Simulation summary

With PET-OMat-S (machine-learned potential), we obtain for BaAuN (#15) (remark: without LO-TO splitting) a top zone-centre optical mode of 688 cm-1.
With PET-OMat-S (machine-learned potential), we obtain for MnFe3Co2Pt4 (#25) (remark: without LO-TO splitting) a top zone-centre optical mode of 250 cm-1.
With DFT-PBEsol, we obtain for W2RuPt (Pmmm) (remark: without LO-TO splitting) a top zone-centre optical mode of 225 cm-1.
Calculations on Nb2Pt (#129) with DFT-PBEsol (remark: without LO-TO splitting) yield a top zone-centre optical mode of 248 cm-1.
With SevenNet-0 (machine-learned potential), we obtain for Sn3AsO4F3 (R3) (remark: without LO-TO splitting) a top zone-centre optical mode of 764 cm-1.
Calculations on Mg2TiNbIr2Zn2 (#115) with DFT-PBEsol (remark: without LO-TO splitting) yield a top zone-centre optical mode of 325 cm-1.
With DFT-PBEsol, we obtain for Li3GaN2 (#206) (remark: without LO-TO splitting) a top zone-centre optical mode of 740 cm-1.
Calculations on D024 HfPd3 (#194) with DFT-PBEsol (remark: without LO-TO splitting) yield a top zone-centre optical mode of 223 cm-1.